First-principles data

When a neutral Ta-on-Al antisite (site 2 of 6) in TiTa2NbAl12 (space group Pmmm) (32-atom cell, from the pure elements) is calculated with r2SCAN, the E_f is 1.02 eV.
We ran PBE on a neutral Si monovacancy (next to 2 Ni, 2 Ru and 6 Si) in RuNi3Si8 (space group #65) (supercell size: 24 atoms, reference: pure elements) and found that its E_f is 1.14 eV.
We ran SevenNet-0 (machine-learned potential) on neutral antisite Co on the Ag sublattice in CoAg (space group #166) (supercell size: 32 atoms, chemical potential limit: Co-rich) and found that its E_f is 0.56 eV.
We ran PBEsol on a neutral Ti monovacancy in Ta2TiC3 (space group #139) (supercell size: 30 atoms, reference: pure elements) and found that its E_f is 6.06 eV.
We ran r2SCAN on a neutral Sn monovacancy (site 3 of 3) in Hf2ZrSn3N8 (space group #1) (supercell size: 28 atoms, reference: pure elements) (remark: doubtful: it includes the strain energy of another functional's geometry) and found that its E_f is 7.99 eV.
When a neutral Pb monovacancy in rucklidgeite (PbBi2Te4) (supercell size: 28 atoms, reference: pure elements) is calculated with PET-OMAD-S (machine-learned potential) (remark: doubtful: it includes the strain energy of another functional's geometry), the E_f is 1.57 eV.
We ran PBEsol on a neutral Mg vacancy (site 3 of 3) in Mg5ZnO6 (space group Cmmm) (24-atom cell, from the pure elements) and found that its E_f is 7.95 eV.
When a neutral Te vacancy (next to 3 Sb and 3 Sn) in a sheet of SnBiSbTe4 (28-atom cell, from the pure elements) is calculated with PBE+D3(BJ) (remark: doubtful: it includes the strain energy of another functional's geometry), the E_f is 2.10 eV.
When a neutral Mo vacancy in a sheet of MoS2 (36-atom cell, Mo-rich) is calculated with AM05 (remark: doubtful: it includes the strain energy of another functional's geometry), the E_f is 7.56 eV.
When a neutral P vacancy in Al3PAs2 (space group P3m1) (24-atom cell, from the pure elements) is calculated with r2SCAN (remark: doubtful: it includes the strain energy of another functional's geometry), the E_f is 4.64 eV.
When neutral Li at an interstitial site in Ge3Si3N8 (space group #174) (supercell size: 28 atoms, reference: pure elements) is calculated with r2SCAN (remark: doubtful: it includes the strain energy of another functional's geometry), the E_f is 1.64 eV.
We ran r2SCAN on neutral O at an interstitial site in Pb2TeS (space group #166) (supercell size: 28 atoms, reference: pure elements) and found that its E_f is -0.43 eV.
We ran PBEsol on a neutral N monovacancy (6-fold site) in Ti2SnN3Br (space group #123) (supercell size: 28 atoms, reference: pure elements) and found that its E_f is 0.83 eV.
We ran PBEsol on a neutral Zr self-interstitial in NbZrO4 (space group #115) (supercell size: 24 atoms, reference: pure elements) (remark: doubtful) and found that its E_f is 0.02 eV.
When neutral Li at an interstitial site in boron phosphide (BP) (space group #44) (32-atom supercell at -1.2% equibiaxial strain parallel to (110), B-rich growth conditions) is calculated with MACE-MPA-0 (machine-learned potential), the E_f is 0.30 eV.
We ran PBEsol on a neutral Ga vacancy in GaAlN2 (space group P4/mmm) (under +0.8% of biaxial strain in the (001) plane, 32-atom cell, from the pure elements) and found that its E_f is 4.58 eV.